Simulation summary

## BaCaSn2Te2O12 (space group P-3)
DFT-r2SCAN results
density: 5.44 g/cm³
energy above competing phases: -2 meV/atom
cohesive energy: 4.68 eV/atom

## monoclinic Pd5Ga2O8 (space group #12)
DFT-r2SCAN results
density: 7.15 g/cm³
energy above competing phases: 54 meV/atom
cohesive energy: 4.27 eV/atom

## tetragonal TiTaRe2 (space group #123)
DFT-r2SCAN results
density: 15.99 g/cm³
energy above competing phases: 9 meV/atom
cohesive energy: 7.43 eV/atom
states at Fermi level: 0.45 per eV per atom

## YScSi2O4N2 (space group Pbca)
DFT-r2SCAN results
density: 4.13 g/cm³
energy above competing phases: 27 meV/atom
cohesive energy: 6.69 eV/atom